crystal, space group, system, method, result
Y2H3Te, #164, -, r2SCAN, ΔHf -0.87 eV atom⁻¹
K2LiCoH6, #225, -, r2SCAN+rVV10, V/N 10.9 Å^3/atom
LiPd2Cu2, #166, -, r2SCAN, G-modulus 37 GPa; elastic modulus (E) 103 GPa
Cd2AuAlS4, #121, -, HSE06, calculated electronic band gap 1.83 eV
LiHf2Ge2, P4/mbm, -, PBEsol, net spin moment 0.00 μB per atom
Tl2Ni2O7, #74, -, "strained cells' levels (r2SCAN, without spin-orbit coupling)", electron deformation potential 3.5 eV
ZnGa3Al3, #146, start: r²SCAN, G0W0 from r2SCAN, G0W0 electron lifetime at 2 eV 13.7 fs; hot-electron inelastic mean free path at 2 eV calculated with G0W0 21.0 nm; G0W0 quasiparticle lifetime of holes 2 eV below the Fermi level 11.8 fs; inelastic mean free path (IMFP) of 2 eV holes from G₀W₀ 16.3 nm; hot-electron inelastic mean free path at 5 eV calculated with G0W0 4.1 nm
Be2NiO3, P42/mmc, -, r2SCAN, ΔHf -2.30 eV atom⁻¹